B3Os2 (space group No. 194); r2SCAN; mean Bader charge (Os) 0.05 e; mean Bader charge (B) -0.03 e
Al2FePd9 (space group No. 123); r2SCAN; states at the Fermi level 0.69 per eV per atom
Al7Hf (space group No. 225); r2SCAN; shear modulus 36.8 GPa; Young's modulus 98.4 GPa; Poisson ratio 0.34; density 4.59 g/cm³; hydrostatic bulk modulus 100 GPa; universal anisotropy index 0.16
Li6O6OsRb (space group No. 166); r2SCAN; sizes of spin moments (with spin-orbit coupling, Os) 1.42 μB
Cr2Te4O11 (space group P21/c); r²SCAN+U; bulk modulus 59 GPa
Fe4GaTa (space group No. 216); r2SCAN; states at Fermi level with spin-orbit coupling 0.46 per eV per atom
La3N6Th2U (space group No. 12); r2SCAN; mean Bader basin volume (La) 21.6 Å³; mean Bader basin volume (Th) 19.8 Å³; mean Bader basin volume (U) 16.5 Å³; mean Bader basin volume (N) 14.4 Å³
Bi2Rb3SbTe6 (space group No. 12); r²SCAN+rVV10; energy above hull 1 meV/atom; cohesive energy 2.80 eV/atom; density 5.72 g/cm³; formation energy with spin-orbit coupling -0.640 eV/atom
CoRuIr6 (space group P4/mmm); r2SCAN; mean Bader basin volume (Co) 9.4 Å³; mean Bader basin volume (Ru) 12.3 Å³; mean Bader basin volume (Ir) 14.8 Å³
C14H8N6S2 (space group P-1); r²SCAN+rVV10 shifted to the HSE06 gap; refractive index at 589 nm (at 37° from c) 1.87; refractive index at 589 nm (at 32° from b) 2.02; refractive index at 589 nm (at 23° from a) 2.21
CsO12P3Th2 (space group No. 15); r2SCAN; mean Bader basin volume (Cs) 31.9 Å³; mean Bader basin volume (Th) 17.0 Å³; mean Bader basin volume (P) 2.8 Å³; mean Bader basin volume (O) 14.7 Å³
Al2Ir2MnTi2Zn (space group No. 115); r2SCAN; calculated band gap with spin-orbit coupling 0.00 eV